Computed values

formula & symmetry & system & theory & remark & result \\
\hline
BaLa4 & I4/mmm & (101) surface, 3.7 Å film & r²SCAN & - & E$_{surf}$ 0.70 J m-2 \\
SnGe$_{4}$SSe$_{4}$ & Cm & neutral Se vacancy (site 4 of 4), 30-atom simulation cell & GGA-PBEsol & - & theoretical largest spacing between adjacent energy levels near the Fermi level 0.261 eV; theoretical HOMO-LUMO gap 0.261 eV \\
B2 InPd & - & Y substitutional on Pd, 1 in every 16 substituted & GGA-PBEsol & - & DOS near E$_{F}$ (about ±0.4 eV) 0.426 states/eV per atom \\
In$_{2}$PAs & P-6m2 & (11-20) facet, film 3.9 angstroms in thickness & MS-B86bl & doubtful: it includes the strain energy of another functional's geometry & E$_{surf}$ 0.18 J m-2 \\